Simulation summary

## GaAlNP [P3m1], (11-20) surface, 5.2 Å film
WC results
remark: doubtful: it includes the strain energy of another functional's geometry
surface energy σ: 0.80 J/m2

## V2HfMoO8 [Cmm2], (010) surface, 10.0 Å film
HSE results
remark: doubtful: it includes the strain energy of another functional's geometry
surface energy σ: 0.41 J/m2

## YbZnSn [P63mc], (10-10) surface, 4.0 Å film
GGA-PBEsol results
surface energy σ: 1.15 J/m2

## In4 P1 Sb3(11-20) surface [R3m, rhombohedral], film 6.7 angstroms in thickness
r²SCAN results
surface energy σ: 0.47 J/m2

## Ta6CrRu [I4/mmm], (100) surface, 8.9 Å film
vdW-DF-cx results
remark: doubtful: it includes the strain energy of another functional's geometry
surface energy σ: 3.18 J/m2

## Ba1 Ga2 Ni2(1 0 0) surface [I4/mmm, tetragonal], film 8.3 angstroms in thickness
PET-OMat-S (machine-learned potential) results
surface energy σ: 0.74 J/m2

## CoNi2Al2 [R-3m], (0001) surface, 9.7 Å film
MACE-MPA-0 (machine-learned potential) results
surface energy σ: 2.25 J/m2

## Ca1 Cu2 P2 Sr1(11-20) surface [P-3m1, trigonal], film 6.0 angstroms in thickness
N12 results
remark: doubtful: it includes the strain energy of another functional's geometry
surface energy σ: 1.06 J/m2

## CrMn2Si [Fm-3m], (110) surface, 3.9 Å film
r²SCAN results
remark: doubtful: it includes the strain energy of another functional's geometry
surface energy σ: 1.77 J/m2

## Pd2 Se6 Te1(0001) surface [P-31m, trigonal], film 14.5 angstroms in thickness
GGA-PBEsol results
surface energy σ: 0.27 J/m2

## Ba1 Bi2 Mg2(1 0 1) surface [I4/mmm, tetragonal], film 8.8 angstroms in thickness
PET-OMAD-S (machine-learned potential) results
surface energy σ: 0.47 J/m2

## Co4 Fe5(1 1 0) surface [I4/mmm, tetragonal], film 5.9 angstroms in thickness
MACE-MPA-0 (machine-learned potential) results
surface energy σ: 2.34 J/m2

## O2 Rb1 Sc1(1 1 0) surface [I-42d, tetragonal], film 10.5 angstroms in thickness
SevenNet-0 (machine-learned potential) results
surface energy σ: 0.90 J/m2

## Ga2 Mo2 Ti1(1 0 0) surface [P4/mbm, tetragonal], film 16.7 angstroms in thickness
r²SCAN results
surface energy σ: 2.76 J/m2

## Mg3BN3 [P4/mmm], (110) surface, 8.7 Å film
r²SCAN results
surface energy σ: 0.82 J/m2

## Ag2HgGeSSe3 [Cm], (010) surface, 12.4 Å film
WC results
remark: doubtful: it includes the strain energy of another functional's geometry
surface energy σ: 0.42 J/m2

## Al2 Ga3 In1 P6(1 0 0) surface [C2, monoclinic], film 11.7 angstroms in thickness
PBEsol+D3(BJ) results
remark: doubtful: it includes the strain energy of another functional's geometry
surface energy σ: 1.24 J/m2

## As1 Ga1 In4 Sb4(0 1 0) surface [Imm2, orthorhombic], film 9.0 angstroms in thickness
GGA-PBEsol results
surface energy σ: 0.46 J/m2

## Ge1 Ni1(10-10) surface [P6/mmm, hexagonal], film 14.3 angstroms in thickness
r²SCAN results
surface energy σ: 1.43 J/m2

## Ge1 Mn1 Sc1(0 0 1) surface [I4/mmm, tetragonal], film 13.4 angstroms in thickness
r²SCAN results
remark: doubtful
surface energy σ: 1.09 J/m2

## Cd5S2Se3 [C2], (100) surface, 4.7 Å film
GGA-PBEsol results
surface energy σ: 0.56 J/m2

## In1 Pd2 Rh1 Sn2 Y3(1 1 0) surface [Amm2, orthorhombic], film 5.3 angstroms in thickness
r²SCAN results
surface energy σ: 1.40 J/m2

## SrCu2Si2 [I4/mmm], (100) surface, 4.1 Å film
HSE results
remark: doubtful: it includes the strain energy of another functional's geometry
surface energy σ: 1.07 J/m2

## TiTa6Nb2 [P-3m1], (11-20) surface, 4.6 Å film
HSE results
remark: doubtful: it includes the strain energy of another functional's geometry
surface energy σ: 2.49 J/m2